{"compound": "Ti₂WAgAl₈", "space_group": "P4mm, tetragonal", "system": "Cd_{Al} center (next to 8 Al and 4 W), 1/16 substitution", "method": "MS2", "density of electronic states g(E) within roughly 0.4 eV on either side of the Fermi level [states/eV per atom]": 0.540}
{"compound": "Rh2AgSn4", "space_group": "R-3m", "method": "r2SCAN+D3(BJ)", "formation enthalpy [eV atom⁻¹]": -0.3}
{"compound": "Rb2AlInBi2H2", "space_group": "Pm", "method": "LAK", "remark": "doubtful: it includes the strain energy of another functional's geometry", "formation energy referenced to the P3m1 phases of RbInBiH and RbAlBiH [meV per atom]": 2.484}
{"compound": "H6AlO4I", "space_group": "C2/c", "system": "Sn substituting for Al, 1 in 4", "method": "r2SCAN+D3(BJ)", "substitution energy E_sub [eV]": 6.1}
{"compound": "SnGeSi", "space_group": "P-3m1, trigonal", "system": "neutral Si_{Sn} center, 24-atom simulation cell", "method": "HSE06", "density of electronic states g(E) within roughly 0.4 eV on either side of the Fermi level [states/eV per atom]": 0.128}
{"compound": "In₃AlN₂As₂", "space_group": "Cm, monoclinic", "system": "Sn_{In} center (next to 1 N), 1/12 substitution", "method": "r2SCAN", "a-axis length [Å]": 14.29, "lattice constant b [Å]": 3.724, "unit-cell edge length c [Å]": 6.676, "average distance from the dopant atom to the nearest neighboring atom [Å]": 2.107, "atomic volume change ΔΩ/Ω_0 [%]": 0.422}
{"compound": "Ni₅As", "space_group": "C2/m, monoclinic", "method": "r2SCAN", "average volume per atom [Å³ per atom]": 11}
{"compound": "YRhPdZn", "space_group": "F-43m, cubic", "system": "(110) surface, 11.4-Å-thick slab", "method": "HSE06", "remark": "doubtful: it includes the strain energy of another functional's geometry", "surface energy σ [J/m²]": 1.1}
{"compound": "U₂Ir₂Sn", "space_group": "P4/mbm, tetragonal", "method": "rVV10", "remark": "doubtful", "formation enthalpy [eV atom⁻¹]": -0.6}
{"compound": "MgNbZn₂", "space_group": "P4/mmm, tetragonal", "system": "(110) surface, 8.3-Å-thick slab", "method": "LDA", "remark": "doubtful", "density of electronic states g(E) within roughly 0.2 eV on either side of the Fermi level [states/eV per atom]": 0.528}
{"compound": "In4Al3P4As3", "space_group": "Cm", "method": "HSE06", "calculated largest energy gap near the Fermi level [eV]": 1.579, "calculated HOMO-LUMO gap [eV]": 1.579}
{"compound": "NdCu₂In", "space_group": "Fm-3m, cubic", "system": "(110) surface, 4.7-Å-thick slab", "method": "r2SCAN", "surface energy σ [J/m²]": 0.8}